{"formula": "Ni in place of one Si atom in the top plane of the Si-terminated CoSi2(111) surface", "case": "Ni relaxes off the site", "xc": "rev-vdW-DF2", "height of Ni above the clean surface's top atoms [Å]": -2.14, "displacement of Ni from the lattice site [Å]": 2.14, "distance from Ni to the nearest Si [Å]": 2.42, "distance from Ni to the nearest Co [Å]": 2.55, "Bader charge of Ni [e]": -0.17, "largest displacement of a host atom [Å]": 0.28}